Q: What does r²SCAN + Landauer transport give for a symmetric Σ5 [001] tilt grain boundary on the (310) plane of CsCl-type RuAl containing Ni in place of Al (GB solute coverage = 1.18 atoms nm⁻²) (remark: this method missed its lab check on pure metals' clean boundaries; what a magnetic solute adds depends strongly on the functional; the functionals differ on the solute's moment; may not be converged)?
A: The specific resistance added to the clean boundary's is 0.080 fΩ m², the specific resistance is 2.47 fΩ m², the mean electron reflection probability is 76.4 % and the Landauer conductance per area is 0.3088 ×10¹⁵ S/m².

Q: What does rev-vdW-DF2 give for CHOH adsorbed on the Mo(110) surface at an ethylbenzene precoverage of 1.7 nm⁻² (1.75 nm² cell, PhEt: ethylbenzene) (remark: the search may have missed a lower arrangement of the layer)?
A: The net Bader charge on the adsorbate is -0.85 e, the work function change on adsorption is -0.02 eV and the highest harmonic wavenumber of the adsorbate is 3429 cm-1.

Q: What does rev-vdW-DF2 give for C2H4* → 2 CH2* on Si-terminated TaSi2(10-12) (remark: this method missed its lab check; the surface itself rearranges)?
A: The activation barrier from the adsorbed reactant is 0.95 eV and the energy of the transition state relative to the gas-phase reactant is -0.11 eV.

Task: estimate the r2SCAN result for the 13 non-hydroxyl O atoms (those within 4 Å of the defect) at interstitial H (charge +1; as a hydroxyl; nearest metals Zn at 2.4 Å, In at 2.5 Å, Zn at 2.8 Å, Zn at 2.9 Å and Ga at 3.2 Å) in low-density amorphous InGaZnO4 (4.75 g/cm³) (remark: not checked against measurements; a learned potential made the glass; includes a lasting rearrangement of the glass; without the cell's charged background, about 0.2 eV higher per unit of positive charge).
Answer: mean initial-state O 1s binding-energy shift (relative to the same atoms without the defect) -0.01 eV

Task: estimate the PBEsol on r²SCAN geometries result for slip by 1/3[1-100] on (0001) in InAs (space group P63mc) (in the glide set) (remark: not checked against measurements).
Answer: unstable stacking fault energy (relaxed only along the normal) 1021 mJ/m² and fault energy after the whole slip (relaxed only along the normal) -14.0 mJ/m²

Task: estimate the RPBE//rev-vdW-DF2 result for the CH3CH* + O* → CH2CH* + OH* step on the (110) surface of W.
Answer: activation barrier from the separately adsorbed reactants 1.44 eV

Q: What does B2GP-PLYP-D3(BJ)//ωB97X-D3(BJ) give for the appearance of H⁺ from gaseous SiHF2Cl under electron impact (co-products: SiF2Cl + 2 e⁻) (remark: not checked against measurements)?
A: The thermochemical threshold energy at 0 K is 17.62 eV.

Task: estimate the rev-vdW-DF2//r²SCAN+rVV10 result for the etch step (*O)3SiF + HCl(g) → (*O)2SiClF + *OH (HCl breaking the Si-O back bond) on α-cristobalite SiO2(101) surface with a coverage of 4.9 F/nm² (1.63 nm² supercell) (remark: r2SCAN+rVV10 missed its lab check on barriers).
Answer: activation barrier (from the adsorbed state) 1.37 eV, transition-state energy (relative to the separated reactants) 1.19 eV, reverse barrier 0.38 eV and overall barrier (largest rise from any state to a later one) 1.37 eV

Q: What does r²SCAN+rVV10 give for polar orthorhombic (Pca21) ZrO2 with Sr on 6.25% of the cation sites and compensating vacancies on 3.12% of the O sites (stress-free, one quasi-random Zr30Sr2O62 cell, uniform polarization reversal with oxygen crossing the cation planes, through Pbcm) (remark: not checked against measurements)?
A: The switching barrier is 117.9 meV per formula unit, the energy of the reversed state relative to the start, with the dopants left in place is 0.1 meV per formula unit and the spontaneous polarization (half the charge switched along c) is 62.3 μC/cm².

Task: estimate the TASK result for V_O near the interface of HfO2/SiO2 on Si0.5Ge0.5(001) pseudomorphically strained to Si (0.1 Å into the amorphous SiO2 from interface 1, the upper (001) face of Si0.5Ge0.5 against SiO2, at a site bonded to 2 Si) (remark: one site in one model; not converged with the cell's size; the same calculation in HSE06 missed its lab check).
Answer: effective correlation energy U (charge -1) -2.08 eV

Task: estimate the LDA result for beryllium- and hafnium-codoped wurtzite AlN, with 16.7% and 16.7% of cation sites occupied, respectively (no applied stress, one SQS realization with cell contents Al32Be8Hf8N48) (remark: the same calculation in HSE06 missed its lab check).
Answer: calculated band gap (counting any defect levels) 2.39 eV

Q: What does rev-vdW-DF2 give for the reaction HCl* → Cl* + H* on Si-terminated C54-TiSi2(111) precovered with 10.3 Cl per nm² (1.36 nm² surface supercell) (remark: not checked against measurements; the surface itself rearranges; the layer rearranges into a lower form than its reference; an adsorbed state may be short-lived; the layer has a lower arrangement that the search missed; may include a further rebuilding of the surface)?
A: The reaction energy (each species adsorbed separately) is -0.68 eV.